First-principles data

Ir$_3$Ti (R$\bar{3}$m)
functional: TPSS
N(E) within ~0.4 eV of E$_F$: 0.713 states/eV per atom

Ag$_2$La$_2$S$_3$Se$_3$Sr$_2$ (Cm)
functional: DFT-LDA
remark: doubtful: it includes the strain energy of another functional's geometry
SrLaAgSe$_3$–SrLaAgS$_3$ mixing energy (C2/m endmembers as reference): 19.58 meV per atom

AsGa$_3$P$_2$ (P3m1), in the unit cell of Al$_3$P$_2$As
functional: DFT (PBEsol)
mean nearest-neighbour (NN) spacing: 2.379 angstrom
⟨d⟩ from the Ga site to its 4 NNs: 2.398 angstrom

cubic strontium ferrate(IV)
functional: optB88-vdW
mean atomic volume: 11.3 Å3/atom

Ca$_2$S$_2$Te$_2$Th (Cmmm)
functional: DFT (PBEsol)
formation energy from the elements: -1.69 eV atom⁻¹

Cu$_2$LiY$_3$ (P4/mmm), in the unit cell of Y$_3$PdCu$_2$
functional: optB88-vdW
N(E) within ~0.2 eV of E$_F$: 0.704 states/eV per atom

CrB$_4$ (chromium tetraboride) (Pnnm)
functional: HISS
computed energy band gap: 0.00 eV

ClCsHRb (R3m)
functional: DFT (PBEsol)
formation energy from the elements: -1.09 eV atom⁻¹